Calculations on a neutral aluminum vacancy (V_Al) in Al2MnO4 spinel (Fd-3m) with r²SCAN yield a change in net magnetic moment per vacancy of 0.00 μB.

With r²SCAN+rVV10, we obtain for Ca4CuGa3 (Amm2) an E_form of -0.40 eV/atom.

With r²SCAN+rVV10, against HSE06's band edges, we obtain for a tin dopant on an arsenic site (Sn_As) in alacranite (As8S9) (P2/c) a donor energy level below the bottom of the conduction band of 1.86 eV, an acceptor ionisation energy (E_A − E_V) of 1.23 eV and an ionisation energy of the defect's deepest level with respect to the closer band edge of 1.16 eV.

Calculations on Ni2Si3 (P63/mmc) with r²SCAN yield an elastic shear modulus of 71 GPa and an elastic modulus (E) of 187 GPa.

Calculations on Hf2ScN3 (P-3m1) with r²SCAN+rVV10 yield a net magnetic moment μ of 0.00 Bohr magnetons per atom.

Calculations on AlInCu2TeS3 (P1) with HSE06 yield a calculated band gap of 1.70 eV.

With r²SCAN, we obtain for AlPd4Si (Pnma) a net magnetic moment μ of 0.00 Bohr magnetons per atom.

With r²SCAN, we obtain for the (110) surface of AgZn2GaO4 (Pmn21) an E_vac − E_VBM of 5.99 eV.

Calculations on Zr3N2 (R-3c) with r²SCAN+rVV10 yield an elastic shear modulus of 125 GPa and an elastic modulus (E) of 313 GPa.

Calculations on Sc3Pa (P63/mmc) (spin polarization neglected) with r²SCAN yield a ρ of 6.14 g/cc, an E_coh of 4.41 eV/atom and a DOS(E_F) of 1.401 per eV per atom.

Calculations on SnSr4O6 (R-3c) with r²SCAN (on a learned potential's structures, which DFT didn't relax again where its forces were small, with any size correction from that potential's own relaxations) yield a diffusion barrier of oxygen vacancies along the easiest route of 0.69 eV.

Calculations on ZnLiBO3 (Cc) with r²SCAN, without spin-orbit coupling, over all directions yield an electron effective mass m* of 0.55 mₑ.

With r²SCAN+rVV10, we obtain for In3Cd2Ag3Se8 (P-4) an elastic shear modulus of 13 GPa and an elastic modulus (E) of 36 GPa.

With r²SCAN, we obtain for Al3Co3Si (R-3m) an rms Fermi velocity of 6.28 10⁵ m/s, a plasma energy along the a direction of 5.49 eV, a Drude plasma frequency for E ∥ b of 5.49 eV and a plasma frequency ω_p along c of 5.37 eV.

With r²SCAN's bands with HSE06's correction to the gap (with spin-orbit coupling), we obtain for Ag2SnSe3 (Cc) (temperature: 300, doping: 19) a calculated E_g with SOC (negative values indicate band overlap) of 1.19 eV.

Calculations on a silver dopant on a magnesium site (Ag_Mg) in CdMg2SeS2 (Cmc21) with the study of a defect in DD-RSH-CAM (with r²SCAN+rVV10's lattice and size correction) yield a DD-RSH-CAM donor transition level below the conduction band minimum of 3.45 eV, a DD-RSH-CAM acceptor transition level of the defect relative to the valence band maximum of 1.42 eV and a deepest defect level from the nearest band edge (DD-RSH-CAM) of 1.42 eV.

Calculations on Zn15PbBa8O24(010) surface (Fmm2) with r²SCAN yield a γ_surf of 0.95 J/m2.

With r²SCAN, we obtain for ThCe2O6 (Immm) a ρ of 8.12 g/cc, an energy above the lowest-energy combination of other phases of 7 meV atom⁻¹ and an E_coh of 7.31 eV/atom.

With r²SCAN, we obtain for TaFeBa4O8 (Cmmm) a maximum local moment m_max of 3.91 μB, a magnetization of 0.00 T and an energy gain of the FM state over the most stable alternative spin configuration of -17 meV per magnetic atom.

With HSE06, we obtain for Ba4Bi4Se11 (Pnnm) a calculated smallest direct band-gap energy E_g,dir of 1.44 eV and a calculated E_gap with SO coupling of 1.14 eV.

Calculations on Ag2InGaS4 (I-42m) with r²SCAN yield a net magnetic moment μ of 0.00 Bohr magnetons per atom.

Calculations on Zr6Hf3N(100) surface (Cmc21) (slab: large) with BEEF-vdW, on RPBE's structures yield a F adsorption energy (BEEF-vdW) of -2.502 eV.

With HSE06, we obtain for SnTi2CaO6 (Pmn21) a calculated smallest direct band-gap energy E_g,dir of 2.18 eV, a ρ of 4.89 g/cc and an energy above the lowest-energy combination of other phases of 111 meV atom⁻¹.

Calculations on Zr3Rb2Te6 (C2/m) with r²SCAN yield a bulk modulus B of 29 GPa.